Computed values

With r2SCAN+rVV10, we obtain for initially bare ZrN(100), after adsorbing 2.4 O per nm² (0.84 nm² cell) (remark: a rebuilt layer, which a real surface needn't reach) a N$_{broken}$ (back bonds, per cell) of 2.
With r2SCAN+rVV10, we obtain for initially bare Mo(211), after adsorbing 1.0 N per nm² (0.97 nm² cell) (remark: r2SCAN+rVV10's magnetism here may be an artefact) a N$_{broken}$ (back bonds, per cell) of 0.
With r2SCAN+rVV10, we obtain for 4H-polytype SiC(000$\bar{1}$) with a single H on each top C atom, after it has adsorbed 4.1 HF per nm² (0.98 nm² cell) (remark: a rebuilt layer, which a real surface needn't reach; on the hexagonally stacked one of this polytype's two terraces) a N$_{broken}$ (back bonds, per cell) of 4.
Calculations on La$_{2}$O$_{3}$(0001) (hexagonal), starting from the bare surface, with 1.7 O per square nanometre exchanged for 2 F apiece (1.20 nm² cell) with r2SCAN+rVV10 yield a N$_{broken}$ (back bonds, per cell) of 0.
Calculations on initially unpassivated silicon (111), 2×2 adatom model with rest atoms, after adsorbing 7.8 iodine atoms per nm² (1.53 nm² cell) with r2SCAN+rVV10 (remark: a rebuilt layer, which a real surface needn't reach) yield a N$_{broken}$ (back bonds, per cell) of 9.
Calculations on initially bare C-type (bixbyite) In$_{2}$O$_{3}$(111) after 2-for-1 substitution of F for O at 3.4 O sites per square nanometer (1.78 nm² cell) with r2SCAN+rVV10 yield a N$_{broken}$ (back bonds, per cell) of 0.
With r2SCAN+rVV10, we obtain for I-adsorbed W(110) (θ = 7.1 I/nm², initially adsorbate-free surface) (0.85 nm² cell) a N$_{broken}$ (back bonds, per cell) of 0.
Calculations on the clean GaAs(110) surface after uptake of 13.3 Cl atoms/nm² (1.35 nm² cell) with r2SCAN+rVV10 (remark: a rebuilt layer, which a real surface needn't reach) yield a N$_{broken}$ (back bonds, per cell) of 20.